Computed values

## PtSr<sub>3</sub> (P6<sub>3</sub>22)
PBEsol results
atomic volume: 40.4 Å3/atom

## Al<sub>3</sub>Co<sub>3</sub>Nb<sub>2</sub>TaLi<sub>3</sub> (Imm2)
r2SCAN+rVV10 results
atomic volume: 12.8 Å3/atom

## ordered Mg<sub>0.25</sub>Cd<sub>0.375</sub>Hg<sub>0.375</sub>Se<sub>0.25</sub>Te<sub>0.75</sub> (P1)
r2SCAN results
atomic volume: 33.4 Å3/atom

## Ta4CoAl (P4/mcc)
r2SCAN results
atomic volume: 16.4 Å3/atom

## ordered InP<sub>0.8</sub>Sb<sub>0.2</sub> (Imm2)
MACE-MPA-0 (machine-learned potential) results
atomic volume: 28.2 Å3/atom

## Nb<sub>2</sub>SiSTe (P3m1)
rev-vdW-DF2 results
atomic volume: 20.8 Å3/atom

## Bi<sub>5</sub>Hf<sub>4</sub>Sb<sub>3</sub> (Fmm2)
r2SCAN results
atomic volume: 25.9 Å3/atom

## ordered Sr<sub>0.5</sub>Ca<sub>0.5</sub>PtSi<sub>0.5</sub>Ge<sub>2.5</sub> (Amm2)
r2SCAN results
atomic volume: 19.8 Å3/atom

## Al<sub>5</sub>V (P6<sub>3</sub>22)
MACE-MPA-0 (machine-learned potential) results
atomic volume: 15.0 Å3/atom

## ordered Mg<sub>0.6</sub>Hg<sub>0.4</sub>Se (I-4m2)
r2SCAN results
atomic volume: 27.6 Å3/atom

## PdV<sub>2</sub>Ta<sub>3</sub> (Cmmm)
PBEsol results
atomic volume: 15.6 Å3/atom

## ordered Sn<sub>2.5</sub>Ge<sub>0.5</sub>N<sub>4</sub> (R-3m)
LDA results
atomic volume: 12.8 Å3/atom

## ordered W<sub>0.5</sub>Mo<sub>0.5</sub> (Cmme)
MACE-MPA-0 (machine-learned potential) results
atomic volume: 15.9 Å3/atom

## ZnPtCu<sub>3</sub> (C2/c)
HSE06 results
atomic volume: 13.1 Å3/atom

## Mo2CoNiGe2 (Pmc21)
PBEsol results
atomic volume: 13.1 Å3/atom

## YScTa2Ir4Sb2P2 (Pm)
HSE06 results
atomic volume: 19.2 Å3/atom

## Ga<sub>3</sub>As<sub>2</sub>Sb (Cmc2<sub>1</sub>)
PBEsol results
atomic volume: 24.5 Å3/atom

## ordered SrGaTa<sub>0.5</sub>Nb<sub>0.5</sub>O<sub>5</sub> (P-1)
r2SCAN results
atomic volume: 13.7 Å3/atom

## Pt<sub>4</sub>NiU (F-43m)
PBEsol results
atomic volume: 16.5 Å3/atom

## SnHf<sub>2</sub>SSe<sub>5</sub> (Cm)
r2SCAN+D3(BJ) results
atomic volume: 25.5 Å3/atom

## RhRu<sub>3</sub>Zr<sub>4</sub> (Amm2)
PET-OMAD-S (machine-learned potential) results
atomic volume: 17.2 Å3/atom

## Pd<sub>6</sub>MnV<sub>2</sub> (C2/m)
PBEsol results
remark: doubtful
atomic volume: 13.9 Å3/atom

## Co<sub>3</sub>Rh (P6<sub>3</sub>/mmc)
MACE-MPA-0 (machine-learned potential) results
atomic volume: 11.9 Å3/atom

## Nb<sub>2</sub>HfSb (Cmcm)
PET-MAD-S 1.6 (machine-learned potential) results
atomic volume: 20.0 Å3/atom